Calculated properties

Calculations on hexagonal GaBN2 [P-62m, hexagonal] (at 0.5 GPa) with rev-vdW-DF2 yield a calculated minimum direct band gap of 2.370 eV.
With GW (G₀W₀@PBE), we obtain for cubic SrTiO3 (+2.4% biaxial strain in the (110) plane, other dimensions held) a calculated minimum direct band gap of 3.417 eV. Measurements on unstrained SrTiO3 (cubic perovskite, Pm-3m) find a smallest direct gap of 3.75 eV.
With HSE06@PBE, we obtain for rhombohedral ordered LiTa0.5Nb0.5O3 [R3, rhombohedral] (+3.38% shear strain between [11-20] and [0001]) a calculated minimum direct band gap of 5.468 eV.
Calculations on cubic GeSnO3 [Pm-3m, cubic] with B3LYP yield a calculated minimum direct band gap of 3.982 eV.
Calculations on zinc-blende InSb [F-43m, cubic] (-0.5% uniaxial strain along [111]) with HSE (remark: doubtful: the gap is so narrow that the bands may be crossed or inverted) yield a calculated minimum direct band gap of 0.089 eV. In experiments on unstrained InSb (sphalerite, F-43m), the band gap is 0.18 eV (at Γ).
With HSE, we obtain for orthorhombic ordered Ba0.5Sr0.5ZrO3 [Imm2, orthorhombic] a calculated minimum direct band gap of 5.200 eV.
Calculations on trigonal magnesium zinc oxide Mg2ZnO3 [P-3m1, trigonal] with HSE yield a calculated minimum direct band gap of 4.756 eV.
With HSE06@PBE, we obtain for a sheet of Ga4TeSeS2 a calculated minimum direct band gap of 2.244 eV.
With HSE06@PBE, we obtain for a free-standing 2D crystal of Mo3S5Te a calculated minimum direct band gap of 2.213 eV.
Calculations on Cu2InGaO4 [P-3m1] (+2% uniaxial strain along [0001]) with GGA-PBE yield a calculated minimum direct band gap of 0.923 eV.
With HSE06@PBE, we obtain for tetragonal cadmium tin oxide CdSnO2 [P4mm, tetragonal] (at 0.5 GPa) a calculated minimum direct band gap of 1.496 eV.
With r²SCAN, we obtain for rhodochrosite (MnCO3) [R-3c] (+2% biaxial strain in the (10-10) plane, other dimensions held) a calculated minimum direct band gap of 3.629 eV.
Calculations on trigonal ordered In0.75Ga0.25Se0.75S0.25 [P3m1, trigonal] (-1% biaxial strain in the (0001) plane) with PBE0@PBE yield a calculated minimum direct band gap of 1.939 eV.
With GGA-PBE, we obtain for alpha-PbO2-type GeO2 a calculated minimum direct band gap of 1.493 eV. As measured, GeO2 (rutile, P42/mnm) has a band gap of 4.6 eV.
With PBE+D3(BJ), we obtain for monoclinic ordered Mg0.375Zn0.625O [Pm, monoclinic] a calculated minimum direct band gap of 1.643 eV.
With GGA-PBEsol, we obtain for monoclinic indium gallium aluminum nitride InGa3Al2N6 [Cm, monoclinic] a calculated minimum direct band gap of 1.736 eV.
With HSE, we obtain for rutile TiO2 a calculated minimum direct band gap of 3.265 eV. As measured, TiO2 (P42/mnm) has a smallest direct gap of 3.2 eV (rutile).
With GGA-PBE, we obtain for orthorhombic titanium tungsten oxide TiWO5 [Pmn2_1, orthorhombic] (-1% uniaxial strain along [010]) a calculated minimum direct band gap of 1.683 eV.
Calculations on cubic magnesium osmium hydride Mg2OsH6 [Fm-3m, cubic] (+1.5% biaxial strain in the (111) plane) with GW (G₀W₀@PBE) yield a calculated minimum direct band gap of 4.615 eV.
With PBE0@PBE, we obtain for Mo2SeTe3 [P-6m2] (-1% biaxial strain in the (0001) plane) a calculated minimum direct band gap of 1.747 eV.
With GGA-PBE, we obtain for rhombohedral yttrium scandium indium nitride YSc2In2N5 [R-3m, rhombohedral] a calculated minimum direct band gap of 1.826 eV.
With GGA-PBE, we obtain for monoclinic Y2ZrSiO7 [Cm, monoclinic] a calculated minimum direct band gap of 4.861 eV.
With HSE06@PBE, we obtain for a free-standing 2D crystal of GaSbSe3 a calculated minimum direct band gap of 1.602 eV.
Calculations on tetragonal scandium indium nitride Sc2InN3 [I4/mmm, tetragonal] with GGA-PBE yield a calculated minimum direct band gap of 0.556 eV.
Calculations on orthorhombic ordered Ba0.75Sr0.25SnO3 [Pmm2, orthorhombic] (-1.2% uniaxial strain along [100]) with GGA-PBE yield a calculated minimum direct band gap of 1.369 eV.
Calculations on ZrSnSe4 [P-3m1] (+2.4% biaxial strain in the (0001) plane) with HSE06@PBE yield a calculated minimum direct band gap of 1.514 eV.
With HSE06@PBE, we obtain for cubic ordered Sn0.5Ge2.5N4 [F-43m, cubic] (-1.6% uniaxial strain along [001]) a calculated minimum direct band gap of 2.627 eV.
With GW (G₀W₀@PBE), we obtain for orthorhombic ordered In0.5Al0.5P0.5Sb0.5 [Pmm2, orthorhombic] (+1.2% uniaxial strain along [001]) a calculated minimum direct band gap of 0.624 eV.
Calculations on diamond (C) (+1% biaxial strain in the (001) plane) with HSE yield a calculated minimum direct band gap of 6.688 eV. In the lab, unstrained C (diamond, Fd-3m) shows a smallest direct gap of 7.3 eV (Γ25'v to Γ15c).
Calculations on cubic BaSrTiSnO6 [F-43m, cubic] with HSE yield a calculated minimum direct band gap of 4.766 eV.
With GGA-PBE, we obtain for orthorhombic ordered Ga0.5Al0.5As0.25P0.75 [Fmm2, orthorhombic] a calculated minimum direct band gap of 1.582 eV.
With GFN1-xTB (tight binding), we obtain for 2H-SiC a calculated minimum direct band gap of 4.215 eV. Experiment gives SiC (3C, F-43m) a smallest direct gap of 6.0 eV (298 K).